DFT-HSE06 gives a bismuth atom occupying a tin lattice site (9-fold site) in Sn5NiY3 [P31m] (sublattice concentration 1/15) a DOS near EF (about ±0.4 eV) of 0.469 states/eV per atom. DFT-r2SCAN gives a niobium atom occupying a rhenium lattice site (site 1 of 2) in ReMoS2Te2 [P3m1] (sublattice concentration 1/6) a DOS near EF (about ±0.4 eV) of 0.383 states/eV per atom. r2SCAN+SOC gives Ta substituting for Sr in SrRh2B2 [Fddd] (1 in 8) a DOS near EF (about ±0.4 eV) of 0.333 states/eV per atom. DFT-HSE06 predicts that Cd substituting for Ca in CaSc2Pt3 [P4/mmm] (1 in 4) has a DOS near EF (about ±0.4 eV) of 0.399 states/eV per atom. r2SCAN+SOC gives MoZrPdSe6 [Cm] a DOS near EF (about ±0.4 eV) of 0.262 states/eV per atom. r2SCAN-L gives a neutral tungsten monovacancy (site 1 of 2) in AlMo3W2N6 [P3m1] (cell size N_atoms = 48) a DOS near EF (about ±0.4 eV) of 0.484 states/eV per atom. DFT-r2SCAN predicts that a lead atom occupying an indium lattice site in In3Pd2Sc3 [P-62m] (sublattice concentration 1/9) has a DOS near EF (about ±0.4 eV) of 0.535 states/eV per atom. DFT-r2SCAN gives a neutral interstitial lithium atom in Cr2ZrBa3O9 [P-3m1] (cell size N_atoms = 30) a DOS near EF (about ±0.4 eV) of 0.308 states/eV per atom, a spin polarization P close to the Fermi level of 99.99 %, a cell spin magnetic moment of 9 μ_B and a highest spin moment of any atom of 2.106 μ_B.